DFT results

## amorphous In-Ga oxide (In:Ga = 2:1), O atom (bonded to 2 In and 2 Ga; 3.36 Å from the defect) at an O vacancy holding two H (charge +2; as one H on metal and a hydroxyl; the missing O was bonded to 2 In and 2 Ga; nearest metals Ga at 1.9 Å, In at 2.2 Å, In at 2.3 Å, Ga at 3.3 Å and Ga at 3.5 Å)
HSE06 on r2SCAN geometries results
remark: such values missed their lab check; a learned potential made the glass
C_Q (e²qQ/h) of ¹⁷O: -3.62 MHz

## amorphous In-Zn mixed oxide with a molar In-to-Zn ratio of 1:5, O atom (bonded to 2 In and 2 Zn; 3.32 Å from the defect) at an O vacancy (charge +2; the missing O was bonded to 1 In and 2 Zn; nearest metals In at 2.1 Å, Zn at 2.3 Å, Zn at 2.4 Å, Zn at 3.1 Å and Zn at 3.1 Å)
LAK on r2SCAN geometries results
remark: such values missed their lab check; a learned potential made the glass
C_Q (e²qQ/h) of ¹⁷O: -2.02 MHz

## amorphous Ga-Zn mixed oxide with a molar Ga-to-Zn ratio of 5:1, O atom (bonded to 4 Ga at 1.87 to 2.23 Å), quenched, defect-free, sample ID 8
LAK on r2SCAN geometries results
remark: such values missed their lab check; a learned potential made the glass
C_Q (e²qQ/h) of ¹⁷O: 4.18 MHz

## In-Ga-Zn oxide (amorphous, 10:1:1 metal atomic ratio), O atom (bonded to 3 In; 3.09 Å from the defect) at interstitial H (charge -1; as a hydroxyl; nearest metals In at 2.6 Å, In at 2.6 Å, In at 2.7 Å, In at 2.8 Å and In at 3.1 Å)
LAK on r2SCAN geometries results
remark: such values missed their lab check; a learned potential made the glass; it may ionize in a larger cell; metals trap two of the electrons, and in HSE06 such forms are almost never as stable as charge +1
C_Q (e²qQ/h) of ¹⁷O: 4.40 MHz

## amorphous Ga-Zn mixed oxide with a molar Ga-to-Zn ratio of 1:2, O atom (bonded to 1 Ga and 3 Zn; 3.25 Å from the defect) at interstitial H (charge +1; as a hydroxyl; nearest metals Zn at 2.2 Å, Ga at 2.5 Å, Zn at 2.5 Å, Zn at 2.9 Å and Ga at 3.0 Å)
LAK on r2SCAN geometries results
remark: such values missed their lab check; a learned potential made the glass
C_Q (e²qQ/h) of ¹⁷O: -1.81 MHz

## In-Ga-Zn oxide (amorphous, 2:1:2 metal atomic ratio), O atom (bonded to 1 In, 1 Ga and 2 Zn; 2.99 Å from the defect) at an O vacancy holding two H (charge 0; as two H on metals; the missing O was bonded to 2 In and 1 Zn; nearest metals Zn at 2.0 Å, In at 2.1 Å, Zn at 2.9 Å, In at 3.1 Å and Zn at 3.4 Å)
r2SCAN results
remark: such values missed their lab check; a learned potential made the glass; includes a lasting rearrangement of the glass
C_Q (e²qQ/h) of ¹⁷O: -1.22 MHz
electric field gradient asymmetry parameter: 0.65

## In-Ga-Zn oxide (amorphous, 5:1:6 metal atomic ratio), O atom (bonded to 2 In and 2 Zn; 3.67 Å from the defect) at interstitial H (charge -1; as H on metal; nearest metals Zn at 1.7 Å, Zn at 1.9 Å, In at 2.3 Å, Zn at 2.5 Å and Zn at 3.1 Å)
LAK on r2SCAN geometries results
remark: such values missed their lab check; a learned potential made the glass; usually not the lowest form at this charge; includes a lasting rearrangement of the glass
C_Q (e²qQ/h) of ¹⁷O: 3.06 MHz

## In-Ga-Zn oxide (amorphous, 1:4:1 metal atomic ratio), O atom (bonded to 3 Ga; 3.31 Å from the defect) at an O vacancy holding one H (charge -1; as H on metal; the missing O was bonded to 1 In, 1 Ga and 1 Zn; nearest metals Ga at 1.5 Å, In at 1.8 Å, Zn at 2.3 Å, In at 3.4 Å and Ga at 3.6 Å)
HSE06 on r2SCAN geometries results
remark: such values missed their lab check; a learned potential made the glass; metals trap two of the electrons, and in HSE06 such forms are almost never as stable as charge +1
C_Q (e²qQ/h) of ¹⁷O: 4.59 MHz

## a-InGaZnO4 model prepared by cooling at 3 K/ps, O atom (bonded to 1 In, 1 Ga and 1 Zn; 3.08 Å from the defect) at an O vacancy (charge +2; the missing O was bonded to 2 In and 1 Ga; nearest metals Ga at 2.3 Å, In at 2.5 Å, Zn at 2.6 Å, In at 2.9 Å and Zn at 3.2 Å)
r2SCAN results
remark: such values missed their lab check; a learned potential made the glass; includes a lasting rearrangement of the glass
C_Q (e²qQ/h) of ¹⁷O: 4.15 MHz
electric field gradient asymmetry parameter: 0.65

## amorphous Ga-Zn mixed oxide with a molar Ga-to-Zn ratio of 2:1, O atom (bonded to 2 Ga and 1 Zn; to 3 Ga without the defect; 2.61 Å from the defect) at an O vacancy with one H 2.5 Å away (charge -1; as H on metal; the missing O was bonded to 2 Ga and 2 Zn; the metals nearest to the vacant site are Zn at 1.6 Å, Ga at 2.1 Å, Ga at 2.2 Å, Zn at 2.4 Å and Ga at 3.6 Å)
LAK on r2SCAN geometries results
remark: such values missed their lab check; a learned potential made the glass; metals trap two of the electrons
C_Q (e²qQ/h) of ¹⁷O: -4.76 MHz

## amorphous In-Zn mixed oxide with a molar In-to-Zn ratio of 1:1, O atom (bonded to 4 Zn; 3.41 Å from the defect) at interstitial H (charge +1; as a hydroxyl; nearest metals Zn at 2.3 Å, Zn at 2.3 Å, Zn at 2.6 Å, Zn at 2.9 Å and In at 3.0 Å)
LAK on r2SCAN geometries results
remark: such values missed their lab check; a learned potential made the glass
C_Q (e²qQ/h) of ¹⁷O: 1.83 MHz

## amorphous In-Ga mixed oxide with a molar In-to-Ga ratio of 1:2, O atom (bonded to 2 In and 1 Ga at 1.81 to 2.08 Å), quenched, defect-free, sample ID 3
r2SCAN with semicore states results
remark: such values missed their lab check; a learned potential made the glass
C_Q (e²qQ/h) of ¹⁷O: 5.54 MHz

## am-Ga2O3, O atom (bonded to 2 Ga; to 3 Ga without the defect; 2.41 Å from the defect) at an O vacancy (charge +2; the missing O was bonded to 3 Ga; nearest metals Ga at 1.4 Å, Ga at 2.0 Å, Ga at 2.3 Å, Ga at 2.7 Å and Ga at 3.3 Å)
LAK on r2SCAN geometries results
remark: such values missed their lab check; a learned potential made the glass
C_Q (e²qQ/h) of ¹⁷O: -5.07 MHz

## In-Ga-Zn oxide (amorphous, 1:2:1 metal atomic ratio), O atom (bonded to 1 In and 3 Zn at 1.92 to 2.18 Å), quenched, defect-free, sample ID 7
LAK on r2SCAN geometries results
remark: such values missed their lab check; a learned potential made the glass
C_Q (e²qQ/h) of ¹⁷O: -2.36 MHz

## In-Ga-Zn oxide (amorphous, 2:1:3 metal atomic ratio), O atom (bonded to 2 Ga and 1 Zn; to 1 In, 2 Ga and 1 Zn without the defect; 3.49 Å from the defect) at an O vacancy (charge +2; the missing O was bonded to 3 In and 1 Ga; nearest metals In at 2.2 Å, In at 2.3 Å, In at 2.5 Å, Ga at 2.6 Å and Ga at 3.1 Å)
LAK on r2SCAN geometries results
remark: such values missed their lab check; a learned potential made the glass
C_Q (e²qQ/h) of ¹⁷O: -3.76 MHz

## In-Ga-Zn oxide (amorphous, 3:1:2 metal atomic ratio), O atom (bonded to 2 In and 2 Zn; 3.75 Å from the defect) at an O vacancy holding two H (charge 0; as two H on metals; the missing O was bonded to 4 In; nearest metals In at 2.1 Å, In at 2.2 Å, In at 2.5 Å, In at 2.5 Å and Ga at 3.6 Å)
HSE06 on r2SCAN geometries results
remark: such values missed their lab check; a learned potential made the glass
C_Q (e²qQ/h) of ¹⁷O: 2.80 MHz

## amorphous Ga-Zn oxide (Ga:Zn = 1:1), O atom (bonded to 1 Ga and 2 Zn; 2.91 Å from the defect) at an O vacancy (charge +2; the missing O was bonded to 2 Ga and 1 Zn; nearest metals Zn at 1.8 Å, Ga at 2.0 Å, Ga at 2.4 Å, Ga at 3.0 Å and Zn at 3.2 Å)
LAK on r2SCAN geometries results
remark: such values missed their lab check; a learned potential made the glass
C_Q (e²qQ/h) of ¹⁷O: 5.48 MHz

## am-In2O3, O atom (bonded to 4 In; to 3 In without the defect; 2.90 Å from the defect) at interstitial H (charge -1; as a hydroxyl; nearest metals In at 2.6 Å, In at 2.7 Å, In at 2.7 Å, In at 2.7 Å and In at 2.9 Å)
HSE06 on r2SCAN geometries results
remark: such values missed their lab check; a learned potential made the glass; it may ionize in a larger cell; metals trap two of the electrons, and in HSE06 such forms are almost never as stable as charge +1
C_Q (e²qQ/h) of ¹⁷O: 2.89 MHz

## amorphous In-Ga mixed oxide with a molar In-to-Ga ratio of 1:1, O atom (bonded to 2 In and 1 Ga; 2.53 Å from the defect) at interstitial H (charge +1; as a hydroxyl; nearest metals In at 2.5 Å, Ga at 2.7 Å, In at 2.7 Å, In at 2.8 Å and Ga at 2.9 Å)
LAK on r2SCAN geometries results
remark: such values missed their lab check; a learned potential made the glass
C_Q (e²qQ/h) of ¹⁷O: 5.13 MHz

## amorphous In-Zn mixed oxide with a molar In-to-Zn ratio of 2:1, O atom (bonded to 1 In and 3 Zn; 3.18 Å from the defect) at interstitial H (charge -1; as a hydroxyl; nearest metals Zn at 2.3 Å, In at 2.5 Å, In at 2.7 Å, In at 2.8 Å and In at 2.9 Å)
LAK on r2SCAN geometries results
remark: such values missed their lab check; a learned potential made the glass; it may ionize in a larger cell; metals trap two of the electrons, and in HSE06 such forms are almost never as stable as charge +1
C_Q (e²qQ/h) of ¹⁷O: -2.29 MHz

## amorphous In-Ga mixed oxide with a molar In-to-Ga ratio of 1:5, O atom (bonded to 3 Ga; 1.73 Å from the defect) at interstitial H (charge +1; as a hydroxyl; nearest metals Ga at 2.3 Å, In at 2.4 Å, Ga at 2.5 Å, In at 2.7 Å and Ga at 2.8 Å)
HSE06 on r2SCAN geometries results
remark: such values missed their lab check; a learned potential made the glass
C_Q (e²qQ/h) of ¹⁷O: 5.67 MHz

## In-Ga-Zn oxide (amorphous, 4:1:1 metal atomic ratio), O atom (bonded to 4 In; to 5 In without the defect; 2.81 Å from the defect) at an O vacancy (charge +2; the missing O was bonded to 3 In and 2 Zn; nearest metals In at 2.3 Å, Zn at 2.5 Å, In at 2.5 Å, Zn at 2.5 Å and In at 2.6 Å)
LAK on r2SCAN geometries results
remark: such values missed their lab check; a learned potential made the glass; includes a lasting rearrangement of the glass
C_Q (e²qQ/h) of ¹⁷O: 1.71 MHz

## In-Ga-Zn oxide (amorphous, 3:2:1 metal atomic ratio), O atom (bonded to 1 In, 2 Ga and 1 Zn at 1.85 to 2.32 Å), quenched, defect-free, sample ID 7
r2SCAN with semicore states results
remark: such values missed their lab check; a learned potential made the glass
C_Q (e²qQ/h) of ¹⁷O: 3.23 MHz

## amorphous In-Ga-Zn oxide (In:Ga:Zn = 2:3:1), O atom (bonded to 1 In and 2 Ga at 1.85 to 2.14 Å), defect-free, quenched sample 7
r2SCAN with semicore states results
remark: such values missed their lab check; a learned potential made the glass
C_Q (e²qQ/h) of ¹⁷O: 5.48 MHz

## amorphous In-Zn mixed oxide with a molar In-to-Zn ratio of 5:1, O atom (neighbours Zn at 1.99 Å (which has 4 O), In at 2.10 Å (5 O), In at 2.20 Å (5 O), In at 2.38 Å (5 O); 3.97 Å from the defect) at an O vacancy (charge +2; the missing O was bonded to 4 In; nearest metals In at 2.2 Å, In at 2.2 Å, In at 2.4 Å, In at 2.4 Å and In at 3.0 Å)
r2SCAN results
remark: such values missed their lab check; a learned potential made the glass
C_Q (e²qQ/h) of ¹⁷O: -1.75 MHz
electric field gradient asymmetry parameter: 0.07

## In-Ga-Zn oxide (amorphous, 3:1:1 metal atomic ratio), O atom (bonded to 1 In and 2 Ga; 3.79 Å from the defect) at interstitial H (charge +1; as a hydroxyl; nearest metals Zn at 2.3 Å, Zn at 2.5 Å, In at 2.6 Å, In at 2.8 Å and In at 2.8 Å)
HSE06 on r2SCAN geometries results
remark: such values missed their lab check; a learned potential made the glass; includes a lasting rearrangement of the glass
C_Q (e²qQ/h) of ¹⁷O: 5.68 MHz

## amorphous In-Zn mixed oxide with a molar In-to-Zn ratio of 1:3, O atom (bonded to 1 In and 3 Zn; 3.88 Å from the defect) at an O vacancy holding one H (charge +1; as H on metal; the missing O was bonded to 1 In and 3 Zn; nearest metals Zn at 1.7 Å, Zn at 2.2 Å, In at 2.2 Å, Zn at 2.5 Å and Zn at 3.2 Å)
LAK on r2SCAN geometries results
remark: such values missed their lab check; a learned potential made the glass
C_Q (e²qQ/h) of ¹⁷O: -2.01 MHz

## amorphous Ga-Zn mixed oxide with a molar Ga-to-Zn ratio of 1:5, O atom (bonded to 1 Ga and 2 Zn; 3.14 Å from the defect) at an O vacancy holding one H (charge -1; as H on metal; the missing O was bonded to 4 Zn; nearest metals Zn at 1.9 Å, Zn at 2.0 Å, Zn at 2.1 Å, Zn at 2.2 Å and Zn at 3.4 Å)
LAK on r2SCAN geometries results
remark: such values missed their lab check; a learned potential made the glass; it may ionize in a larger cell; metals trap two of the electrons, and in HSE06 such forms are almost never as stable as charge +1
C_Q (e²qQ/h) of ¹⁷O: 3.41 MHz

## In-Ga-Zn oxide (amorphous, 1:1:4 metal atomic ratio), O atom (bonded to 1 In and 3 Zn at 1.97 to 2.14 Å), quenched, defect-free, sample ID 6
LAK on r2SCAN geometries results
remark: such values missed their lab check; a learned potential made the glass
C_Q (e²qQ/h) of ¹⁷O: -2.06 MHz

## amorphous In-Ga mixed oxide with a molar In-to-Ga ratio of 3:1, O atom (bonded to 4 In at 2.14 to 2.45 Å), quenched, defect-free, sample ID 7
LAK on r2SCAN geometries results
remark: such values missed their lab check; a learned potential made the glass
C_Q (e²qQ/h) of ¹⁷O: -3.79 MHz

## amorphous In-Ga-Zn oxide (In:Ga:Zn = 1:3:2), O atom (bonded to 2 In and 1 Ga; 2.89 Å from the defect) at an O vacancy holding one H (charge +1; as H on metal; the missing O was bonded to 2 In, 1 Ga and 1 Zn; nearest metals In at 2.0 Å, Zn at 2.1 Å, In at 2.4 Å, Ga at 3.0 Å and Ga at 3.3 Å)
r2SCAN results
remark: such values missed their lab check; a learned potential made the glass
C_Q (e²qQ/h) of ¹⁷O: 3.84 MHz
electric field gradient asymmetry parameter: 0.29